## AuAg2SiSe4 [I-42m]
BLYP results
electronic density of states near the Fermi level (within about 0.4 eV): 0.482 states/eV per atom

## Mg6RhIn2 [P31m], neutral indium vacancy, 54 atoms per supercell
HISS results
electronic density of states near the Fermi level (within about 0.4 eV): 0.310 states/eV per atom

## Sr9In3O2 [P-3m1], neutral indium interstitial, 28 atoms per supercell
r2SCAN+SOC results
electronic density of states near the Fermi level (within about 0.4 eV): 0.788 states/eV per atom

## TiPtTe4 [P-3m1]
mBEEF results
electronic density of states near the Fermi level (within about 0.4 eV): 0.466 states/eV per atom

## Co3Ni4Al7 [Pm], neutral Co-on-Ni antisite (site 1 of 4), 28-atom cell
r2SCAN+rVV10 results
remark: doubtful: the cells may be in different spin or electronic states, so their differences needn't come from the stated change
electronic density of states near the Fermi level (within about 0.4 eV): 0.350 states/eV per atom

## Ta2RuPt [I4/mmm], neutral antisite platinum on the tantalum sublattice, 32 atoms per supercell
mBEEF results
electronic density of states near the Fermi level (within about 0.4 eV): 0.649 states/eV per atom

## ordered LuSe0.25S0.75 [Pm-3m]
r2SCAN+D4+SOC results
electronic density of states near the Fermi level (within about 0.4 eV): 0.390 states/eV per atom

## TiTa2NbCo8 [Cm], zirconium substitutional on tantalum (next to 12 Co, 3 Ta and 1 Ti), 1-in-6 replacement
GGA-PBEsol results
remark: doubtful: it relaxed to a cell whose proportions differ from the given one's by over 8%
electronic density of states near the Fermi level (within about 0.4 eV): 1.395 states/eV per atom
spin polarisation in the vicinity of the Fermi level: -5.69 %
net magnetic moment of the simulation cell (spin only): 3.806 μB
largest on-site spin moment: 0.226 μB

## CuO (copper monoxide) [P42/mmc], chromium substitutional on copper, 1-in-16 replacement
r²SCAN results
electronic density of states near the Fermi level (within about 0.4 eV): 0.178 states/eV per atom
spin polarisation in the vicinity of the Fermi level: 7.93 %
net magnetic moment of the simulation cell (spin only): 2.992 μB
largest on-site spin moment: 2.874 μB

## NbRu2Fe [P4/mmm], neutral niobium vacancy, 32 atoms per supercell
GGA-PBEsol results
electronic density of states near the Fermi level (within about 0.4 eV): 0.816 states/eV per atom
spin polarisation in the vicinity of the Fermi level: -4.73 %
net magnetic moment of the simulation cell (spin only): 33.46 μB
largest on-site spin moment: 3.135 μB

## Sn3Ge4 [P1], As substituting for Sn (site 2 of 6), 1 in 12
HSE results
electronic density of states near the Fermi level (within about 0.4 eV): 0.144 states/eV per atom

## Nb3Mo3CN5 [P3m1], neutral nitrogen vacancy (site 5 of 5), 48 atoms per supercell
MS-B86bl results
electronic density of states near the Fermi level (within about 0.4 eV): 0.503 states/eV per atom

## Sc3Pd2NiSn3 [P-62m]
HISS results
electronic density of states near the Fermi level (within about 0.4 eV): 0.236 states/eV per atom

## AgHgF6 [P-1], neutral fluorine vacancy (site 3 of 3), 32 atoms per supercell
r²SCAN results
electronic density of states near the Fermi level (within about 0.4 eV): 0.197 states/eV per atom

## Sr2Mg6Sn3 [P-62m]
r2SCAN+rVV10 results
electronic density of states near the Fermi level (within about 0.4 eV): 0.295 states/eV per atom

## Ti5Mn4Fe [P4/mmm]
r²SCAN results
remark: doubtful
electronic density of states near the Fermi level (within about 0.4 eV): 0.901 states/eV per atom
spin polarisation in the vicinity of the Fermi level: -55.81 %
largest on-site spin moment: 2.231 μB